Computed values

## reaction Mo((CH3)3CNH)(NH)* → Mo((CH3)3CN)(NH)* + H* on Mo/N-terminated β-Mo2N(001)
harmonic transition-state theory on rev-vdW-DF2 results
remark: this method missed its lab check on barriers; the barrier may be too low, as DFT didn't follow the whole path
log10(k1/s⁻¹), forward step, T = 200 °C: 6.6
log10(k1/s⁻¹), forward step, T = 300 °C: 7.8
log10(k1/s⁻¹), forward step, T = 400 °C: 8.6

## loss of one H atom from adsorbed HCOOH to the Ru(10-15) surface, leaving COOH* and H*
harmonic transition-state theory on optB88-vdW//rev-vdW-DF2 results
remark: the same calculation in rev-vdW-DF2 missed its lab check on barriers; the saddle is mainly another motion than the bond's breaking
log10(k1/s⁻¹), forward step, T = 200 °C: 11.7
log10(k1/s⁻¹), forward step, T = 300 °C: 11.9
log10(k1/s⁻¹), forward step, T = 400 °C: 12.1
log10 kb (s⁻¹ per site, unit coverages) at 300 °C: 5.9
log10 of the reactive uptake coefficient per gas-surface collision at T = 300 °C: 0.0

## CH3N(CH2)CH2CH2N(CH3)CH3 ligand detachment from Co(CH3N(CH2)CH2CH2N(CH3)CH3)Cl2* to give CoCl2* and CH3N(CH2)CH2CH2N(CH3)CH3* on the Al/Co termination of CoAl(110)
harmonic transition-state theory on r2SCAN+rVV10//rev-vdW-DF2 results
remark: the same calculation in rev-vdW-DF2 missed its lab check on barriers; the energy of spin polarization is rev-vdW-DF2's; the barrier may be too low, as DFT didn't follow the whole path; the slab's lower magnetic state isn't used
log10(k1/s⁻¹), forward step, T = 200 °C: 3.0
log10(k1/s⁻¹), forward step, T = 300 °C: 4.8
log10(k1/s⁻¹), forward step, T = 400 °C: 6.1
log10 kb (s⁻¹ per site, unit coverages) at 300 °C: 3.1

## the reaction Mo(CH3)Cl2* → MoCl2* + CH3* on Mo(110)
harmonic transition-state theory on r2SCAN+rVV10//rev-vdW-DF2 results
remark: the same calculation in rev-vdW-DF2 missed its lab check on barriers
log10(k1/s⁻¹), forward step, T = 200 °C: 12.3
log10(k1/s⁻¹), forward step, T = 300 °C: 12.4
log10(k1/s⁻¹), forward step, T = 400 °C: 12.4
log10 kb (s⁻¹ per site, unit coverages) at 300 °C: 6.2

## reaction cyclo[CH2CH2CH2CHCHCH]* → chd* + H* on Al-terminated Al3Ti(110), chd: 1,3-cyclohexadiene
harmonic transition-state theory on optB88-vdW//rev-vdW-DF2 results
remark: the same calculation in rev-vdW-DF2 missed its lab check on barriers
log10(k1/s⁻¹), forward step, T = 200 °C: 1.5
log10(k1/s⁻¹), forward step, T = 300 °C: 3.6
log10(k1/s⁻¹), forward step, T = 400 °C: 5.1
log10 kb (s⁻¹ per site, unit coverages) at 300 °C: 7.7

## surface reaction SiICH2CHCH2* → SiCH2CHCH2* + I* on the Si-terminated IrSi(011) surface (axes b < a < c)
harmonic transition-state theory on optB88-vdW//rev-vdW-DF2 results
remark: the same calculation in rev-vdW-DF2 missed its lab check on barriers
log10(k1/s⁻¹), forward step, T = 200 °C: 7.2
log10(k1/s⁻¹), forward step, T = 300 °C: 8.1
log10(k1/s⁻¹), forward step, T = 400 °C: 8.8
log10 kb (s⁻¹ per site, unit coverages) at 300 °C: 7.4

## the reaction SiCl2OCH(CH3)2* → SiClOCH(CH3)2* + Cl* on Si-terminated C54-TiSi2(111)
harmonic transition-state theory on optB88-vdW//rev-vdW-DF2 results
remark: the same calculation in rev-vdW-DF2 missed its lab check on barriers
log10(k1/s⁻¹), forward step, T = 200 °C: 8.7
log10(k1/s⁻¹), forward step, T = 300 °C: 9.4
log10(k1/s⁻¹), forward step, T = 400 °C: 9.9
log10 kb (s⁻¹ per site, unit coverages) at 300 °C: 11.9

## the reaction CH2CH* → C2H2* + H* on Mo/Si-terminated tetragonal MoSi2(110)
harmonic transition-state theory on r2SCAN+rVV10//rev-vdW-DF2 results
remark: the same calculation in rev-vdW-DF2 missed its lab check on barriers
log10(k1/s⁻¹), forward step, T = 200 °C: 11.5
log10(k1/s⁻¹), forward step, T = 300 °C: 11.7
log10(k1/s⁻¹), forward step, T = 400 °C: 11.9
log10 kb (s⁻¹ per site, unit coverages) at 300 °C: 6.4

## surface reaction CH2OH_ads → CH2_ads + OH_ads on tetragonal WSi2(112), Si termination
harmonic transition-state theory on rev-vdW-DF2 results
remark: this method missed its lab check on barriers
log10(k1/s⁻¹), forward step, T = 200 °C: 3.3
log10(k1/s⁻¹), forward step, T = 300 °C: 4.8
log10(k1/s⁻¹), forward step, T = 400 °C: 5.9

## reaction Al(dmap)(CH3)2* → Al(dmap)(CH3)* + CH3* on Al-terminated θ-CuAl2(001), dmap: 1-dimethylamino-2-propoxide
harmonic transition-state theory on r2SCAN+rVV10//rev-vdW-DF2 results
remark: the same calculation in rev-vdW-DF2 missed its lab check on barriers
log10(k1/s⁻¹), forward step, T = 200 °C: 8.8
log10(k1/s⁻¹), forward step, T = 300 °C: 9.4
log10(k1/s⁻¹), forward step, T = 400 °C: 9.8
log10 kb (s⁻¹ per site, unit coverages) at 300 °C: 8.4
log10 of the reactive uptake coefficient per gas-surface collision at T = 300 °C: 0.0

## ScBr3* → ScBr2* + Br* on Al/Sc-terminated Al3Sc(111)
harmonic transition-state theory on optB88-vdW//rev-vdW-DF2 results
remark: the same calculation in rev-vdW-DF2 missed its lab check on barriers
log10(k1/s⁻¹), forward step, T = 200 °C: 3.9
log10(k1/s⁻¹), forward step, T = 300 °C: 5.5
log10(k1/s⁻¹), forward step, T = 400 °C: 6.5
log10 kb (s⁻¹ per site, unit coverages) at 300 °C: 11.4
log10 of the reactive uptake coefficient per gas-surface collision at T = 300 °C: 0.0

## conversion of adsorbed AlCl2 and adsorbed NiCl2 into adsorbed AlCl3 and adsorbed NiCl on Al/Ni-terminated NiAl(110)
harmonic transition-state theory on optB88-vdW//rev-vdW-DF2 results
remark: the same calculation in rev-vdW-DF2 missed its lab check on barriers; the saddle is only one stage's, and another may be higher; DFT didn't follow the whole path
common logarithm of the rate constant of the forward reaction in s⁻¹ per site, at 200 °C and unit coverages: 9.5
common logarithm of the rate constant of the forward reaction in s⁻¹ per site, at 300 °C and unit coverages: 9.9
common logarithm of the rate constant of the forward reaction in s⁻¹ per site, at 400 °C and unit coverages: 10.2
log10 kb (s⁻¹ per site, unit coverages) at 300 °C: 8.8

## CCCC* → CCC* + C* on Ru/Si-terminated RuSi(110) (CsCl structure)
harmonic transition-state theory on RPBE//rev-vdW-DF2 results
remark: the surface itself rearranges
log10(k1/s⁻¹), forward step, T = 200 °C: -4.4
log10(k1/s⁻¹), forward step, T = 300 °C: -1.3
log10(k1/s⁻¹), forward step, T = 400 °C: 0.9
log10 kb (s⁻¹ per site, unit coverages) at 300 °C: 1.5

## cyclo[C(CHCH3)CHCHCHCH](ads) + O(ads) → cyclo[C(CHCH2)CHCHCHCH](ads) + OH(ads) on Ir(211)
harmonic transition-state theory on RPBE//rev-vdW-DF2 results
common logarithm of the rate constant of the forward reaction in s⁻¹ per site, at 200 °C and unit coverages: 0.8
common logarithm of the rate constant of the forward reaction in s⁻¹ per site, at 300 °C and unit coverages: 3.0
common logarithm of the rate constant of the forward reaction in s⁻¹ per site, at 400 °C and unit coverages: 4.5
log10 kb (s⁻¹ per site, unit coverages) at 300 °C: 1.0

## the reaction RhF* → Rh* + F* on Rh(111) precovered with 15.9 Si per nm², 1.01 nm² cell
harmonic transition-state theory on RPBE//rev-vdW-DF2 results
log10(k1/s⁻¹), forward step, T = 200 °C: 9.4
log10(k1/s⁻¹), forward step, T = 300 °C: 9.9
log10(k1/s⁻¹), forward step, T = 400 °C: 10.3
log10 kb (s⁻¹ per site, unit coverages) at 300 °C: 5.6

## the reaction AlH3* + CuCl* → AlH3Cl* + Cu* on Cu(111)
harmonic transition-state theory on rev-vdW-DF2 results
remark: this method missed its lab check on barriers; a lower path, on which other bonds change too, may exist; further bonds break past the saddle
common logarithm of the rate constant of the forward reaction in s⁻¹ per site, at 200 °C and unit coverages: 10.3
common logarithm of the rate constant of the forward reaction in s⁻¹ per site, at 300 °C and unit coverages: 10.7
common logarithm of the rate constant of the forward reaction in s⁻¹ per site, at 400 °C and unit coverages: 10.9
log10 kb (s⁻¹ per site, unit coverages) at 300 °C: 7.6

## reaction Ti(CH3CH(CH3)O)N* → Ti(CH3CH(CH3)O)* + N* on N/Ti-terminated TiN(100)
harmonic transition-state theory on rev-vdW-DF2 results
remark: this method missed its lab check on barriers
log10(k1/s⁻¹), forward step, T = 200 °C: -20.9
log10(k1/s⁻¹), forward step, T = 300 °C: -14.8
log10(k1/s⁻¹), forward step, T = 400 °C: -10.5
log10 kb (s⁻¹ per site, unit coverages) at 300 °C: 10.5

## COH(ads) → CO(ads) + H(ads) on Al-terminated RuAl(100)
harmonic transition-state theory on rev-vdW-DF2 results
remark: this method missed its lab check on barriers
log10(k1/s⁻¹), forward step, T = 200 °C: 5.3
log10(k1/s⁻¹), forward step, T = 300 °C: 6.6
log10(k1/s⁻¹), forward step, T = 400 °C: 7.5
log10 kb (s⁻¹ per site, unit coverages) at 300 °C: -3.6

## SiHCl3* -> SiHCl2* + Cl* on δ-Ni2Si(100) with Ni termination, in the b < a < c setting
harmonic transition-state theory on RPBE//rev-vdW-DF2 results
remark: it probably has a faster way to split
log10(k1/s⁻¹), forward step, T = 200 °C: 9.1
log10(k1/s⁻¹), forward step, T = 300 °C: 9.7
log10(k1/s⁻¹), forward step, T = 400 °C: 10.1
log10 kb (s⁻¹ per site, unit coverages) at 300 °C: 6.2
log10 of the reactive uptake coefficient per gas-surface collision at T = 300 °C: -1.7

## reaction TaH3(Cp)* → TaH3* + (Cp)* on Si-terminated TaSi2(10-12)
harmonic transition-state theory on r2SCAN+rVV10//rev-vdW-DF2 results
remark: the same calculation in rev-vdW-DF2 missed its lab check on barriers; the surface itself rearranges; a much lower path may exist; DFT didn't follow the whole path
log10(k1/s⁻¹), forward step, T = 200 °C: -16.8
log10(k1/s⁻¹), forward step, T = 300 °C: -11.7
log10(k1/s⁻¹), forward step, T = 400 °C: -8.1
log10 kb (s⁻¹ per site, unit coverages) at 300 °C: 0.7

## the reaction CH3NC(CH2)N* → CH2NC(CH2)N* + H* on Si-terminated NiSi2(111)
harmonic transition-state theory on rev-vdW-DF2 results
remark: this method missed its lab check on barriers
log10(k1/s⁻¹), forward step, T = 200 °C: 1.5
log10(k1/s⁻¹), forward step, T = 300 °C: 3.6
log10(k1/s⁻¹), forward step, T = 400 °C: 5.0
log10 kb (s⁻¹ per site, unit coverages) at 300 °C: 7.8

## elementary step Co(CH3CH(CH3)NCHCNCH(CH3)CH3)(ads) → Co(ads) + CH3CH(CH3)NCHCNCH(CH3)CH3(ads) on the mixed Co/Si-terminated CoSi(100) surface
harmonic transition-state theory on rev-vdW-DF2 results
remark: this method missed its lab check on barriers
log10(k1/s⁻¹), forward step, T = 200 °C: 0.8
log10(k1/s⁻¹), forward step, T = 300 °C: 3.0
log10(k1/s⁻¹), forward step, T = 400 °C: 4.6
log10 kb (s⁻¹ per site, unit coverages) at 300 °C: 7.3

## the reaction CH3CH2CH2CH* → CH3CH2CH2C* + H* on Co(0001)
harmonic transition-state theory on optB88-vdW//rev-vdW-DF2 results
remark: the same calculation in rev-vdW-DF2 missed its lab check on barriers
log10(k1/s⁻¹), forward step, T = 200 °C: 12.5
log10(k1/s⁻¹), forward step, T = 300 °C: 12.7
log10(k1/s⁻¹), forward step, T = 400 °C: 12.8
log10 kb (s⁻¹ per site, unit coverages) at 300 °C: 7.2

## surface reaction RhCl3(ads) + H(ads) → RhCl2(ads) + HCl(ads) on the Si-terminated (011) surface of MnP-type RhSi (lattice parameters b < a < c)
harmonic transition-state theory on RPBE//rev-vdW-DF2 results
remark: the saddle is only one stage's, and another may be higher; DFT didn't follow the whole path
common logarithm of the rate constant of the forward reaction in s⁻¹ per site, at 200 °C and unit coverages: 4.9
common logarithm of the rate constant of the forward reaction in s⁻¹ per site, at 300 °C and unit coverages: 6.4
common logarithm of the rate constant of the forward reaction in s⁻¹ per site, at 400 °C and unit coverages: 7.5
log10 kb (s⁻¹ per site, unit coverages) at 300 °C: 9.4